First-principles data

Task: estimate the r²SCAN result for ordered Mg0.75Zn0.25O [I4/mmm].
Answer: calculated density 4.48 g cm⁻³, energy relative to the most stable decomposition products 22 meV atom⁻¹ and cohesive energy Ec 4.86 eV/atom

Q: What does r²SCAN give for CuTiVS4 [Pmma]?
A: The calculated density is 3.94 g cm⁻³, the energy relative to the most stable decomposition products is -5 meV atom⁻¹, the cohesive energy Ec is 4.78 eV/atom and the density of states at the Fermi level is 0.26 per eV per atom.

Task: estimate the r²SCAN result for AgCr2Te4 [Fd-3m].
Answer: calculated density 6.32 g cm⁻³, energy relative to the most stable decomposition products -30 meV atom⁻¹, cohesive energy Ec 3.09 eV/atom and density of states at the Fermi level 0.38 per eV per atom

Task: estimate the r2SCAN+rVV10 result for zincblende SiC.
Answer: calculated density 3.23 g cm⁻³, energy relative to the most stable decomposition products -324 meV atom⁻¹ and cohesive energy Ec 6.59 eV/atom
In experiments on it, the density is 3.22 g/cm³ (β, face-centered cubic, X-ray density) and the cohesive energy is 1185 kJ/mol (zinc blende).

Task: estimate the r²SCAN result for Sc6GeS3 [P2_1/m].
Answer: calculated density 3.67 g cm⁻³, energy relative to the most stable decomposition products 57 meV atom⁻¹, cohesive energy Ec 5.15 eV/atom and density of states at the Fermi level 0.68 per eV per atom

Task: estimate the r²SCAN result for Zn2SnSe4 [I-4].
Answer: calculated density 5.23 g cm⁻³, energy relative to the most stable decomposition products 22 meV atom⁻¹ and cohesive energy Ec 2.97 eV/atom

Q: What does r2SCAN+rVV10 give for AgGaTeSe [Cc]?
A: The calculated density is 5.86 g cm⁻³, the energy relative to the most stable decomposition products is 12 meV atom⁻¹ and the cohesive energy Ec is 3.25 eV/atom.

Q: What does r²SCAN give for HfSiS [P4/nmm]?
A: The calculated density is 7.96 g cm⁻³, the energy relative to the most stable decomposition products is -78 meV atom⁻¹, the cohesive energy Ec is 5.95 eV/atom and the density of states at the Fermi level is 0.12 per eV per atom.